Calculated properties

At the HSE06 on r²SCAN geometries level, the triple Shockley stacking fault (3SSF) (9,3) on (0001) in SiC (#186) (polytype 6H (Ramsdell), Zhdanov stacking sequence running towards the Si face) shows an electron potential-energy step across the fault, towards the cation face of -0.243 eV.

According to LDA on r²SCAN geometries, the ISF lying in the (111) plane of BAs (#216) (in-plane biaxial strain of +2% (positive = tensile)) has an electron potential-energy step across the fault, towards the cation face of -0.076 eV.

At the PBEsol on r²SCAN geometries level, the I<sub>2</sub> stacking fault on (0001) in ZnO (#186) (in-plane biaxial strain of +2% (positive = tensile)) shows an electron potential-energy step across the fault, towards the cation face of -0.237 eV.

According to PBEsol on r²SCAN geometries, the I<sub>2</sub> stacking fault on (0001) in ZnS (#186) has an electron potential-energy step across the fault, towards the cation face of -0.016 eV.

At the LDA on r²SCAN geometries level, the I1 stacking fault on (0001) in AlN (P63mc) (under 2% compressive biaxial strain in the plane) shows an electron potential-energy step across the fault, towards the cation face of -0.224 eV.

According to HSE06 on r²SCAN geometries, the I<sub>1</sub> stacking fault on (0001) in CdS (#186) (3% tensile strain normal to the plane, including the work done against the constant normal stress) has an electron potential-energy step across the fault, towards the cation face of -0.032 eV.

At the LDA on r²SCAN geometries level, the ISF lying in the (111) plane of BN (#216) (2% biaxial compressive strain in the plane) shows an electron potential-energy step across the fault, towards the cation face of 0.046 eV.

At the PBEsol on r²SCAN geometries level, the (0001) ESF in CdSe (#186) shows an electron potential-energy step across the fault, towards the cation face of -0.066 eV.